First-principles data

HISS predicts that the Zn-Al compound Zn3Al (#12) ((010)-plane biaxial strain: -1%) has an electronic density of states near the Fermi level (within about 0.2 eV) of 0.240 states/eV per atom and an average vF of 15.07 10⁵ m/s. DFT-PBEsol predicts that ordered RuGe0.5Sn0.5 (#123) (remark: without LO-TO splitting) has a maximum zone-center phonon frequency (no LO-TO splitting) of 251 cm^-1. DFT-r2SCAN predicts that ordered Ta0.5Nb0.5Te (#189) has a theoretical density of 10.20 g/cc, an average distance from each atom to its closest neighbor of 2.808 Å, a cell parameter a of 6.363 Å, a lattice parameter c of 7.368 Å, an average bond length from Nb to its 6 closest atoms of 2.810 Å and an average bond length from Ta to its 6 closest atoms of 2.808 Å. DFT-r2SCAN gives the Ba-Mg-Ag compound BaMgAg (#139) a cell parameter a of 4.739 Å, a lattice parameter c of 17.05 Å, a theoretical density of 4.675 g/cc and an average distance from each atom to its closest neighbor of 3.118 Å. DFT-PBEsol predicts that Cs4Au4Se2TeS (#44) has a formation enthalpy of -0.7 eV atom⁻¹. DFT-PBEsol gives zirconium silicide (Zr2Si) (#140) ((001)-plane biaxial strain: +1.6%) (remark: without LO-TO splitting) a maximum zone-center phonon frequency (no LO-TO splitting) of 328 cm^-1. DFT-PBEsol predicts that V3SnC2 (P63/mmc) has an average volume per atom of 12 Å³/atom. rVV10 gives the Ag-Sn compound Ag7Sn (#225) an electronic density of states near the Fermi level (within about 0.2 eV) of 0.264 states/eV per atom. HSE12s predicts that the Ru-Rh compound RuRh2 (#71) has a theoretical energy band gap of 0.0 eV. DFT-PBEsol predicts that hafnium thorium bromide (HfThBr8) (#119) has a lowest zone-centre optic mode frequency (negative when imaginary) of 15.76 cm^-1, an ε∞ (isotropic average) of 5.165, a static refractive index n(0) averaged over directions of 2.273 and an optical anisotropy Δn (ne − no) of -0.151. HSEsol predicts that the Sr-Ag-Zn-In compound SrAgZn2In (#44) has an average volume per atom of 22 Å³/atom. r2SCAN+rVV10 predicts that SnHgSe2 (Pmmn) has a theoretical density of 7.062 g/cc, an average distance from each atom to its closest neighbor of 2.712 Å, a cell parameter a of 4.289 Å, a length of lattice vector b of 4.355 Å, a lattice parameter c of 12.02 Å and an average of the 4 shortest interatomic distances from the Hg site of 2.775 Å. DFT-PBEsol predicts that the Ca-Mn-Ni compound Ca2MnNi2 (#12) has a magnetic moment of 0.0 Bohr magnetons per atom. DFT-r2SCAN gives calcium ferrite-type SrSc2O4 a formation enthalpy of -3.7 eV atom⁻¹. PET-OMat-S (machine-learned potential) predicts that the Au-Cu-Co-Sn compound AuCuCoSn (#156) has a stiffness matrix element C44 of 33.06 GPa, a Poisson's ratio (Hill) of 0.404, a longitudinal sound velocity vl (polycrystalline) of 3.467 km/s, a polycrystalline transverse sound velocity of 1.394 km/s and a θD from elastic constants of 181.2 K. DFT-HSE06 gives yttrium scandium indium selenide (YSc2In3Se6) (#12) a formation enthalpy of -1.4 eV atom⁻¹. HSE06+D3 gives SnCl3 (R-3) a lowest zone-centre optic mode frequency (negative when imaginary) of 23.32 cm^-1. DFT-HSE06 predicts that the Sc-Ni-Pd compound Sc2NiPd (#123) has an average vF of 7.481 10⁵ m/s, a G_Hill of 42.34 GPa, an E_Hill of 113.1 GPa, a stiffness matrix element C11 of 161.4 GPa, a stiffness matrix element C12 of 94.40 GPa and a stiffness matrix element C13 of 84.09 GPa. PET-MAD-S 1.6 (machine-learned potential) gives Ga2Al2PN3 (#156) (remark: without LO-TO splitting) a maximum zone-center phonon frequency (no LO-TO splitting) of 747 cm^-1. mBEEF gives magnesium tantalum niobium nitride (Mg4TaNbN6) (#5) an average volume per atom of 10 Å³/atom. HSEsol predicts that the La-Ir-Zn compound LaIr3Zn2 (#191) has a theoretical energy band gap of 0.0 eV. mBEEF predicts that V2MoRu (Fm-3m) (remark: doubtful) has an average vF of 2.718 10⁵ m/s. DFT-r2SCAN gives CsTaO3 (Cmmm) a formation enthalpy of -2.7 eV atom⁻¹. DFT-r2SCAN gives CdGePAs (#24) a lowest zone-centre optic mode frequency (negative when imaginary) of 54.30 cm^-1.